First-principles data

Within hybrid DFT (HSE06), Al5B2P2N5 in R3m is found to have an E_form of -0.83 eV atom⁻¹.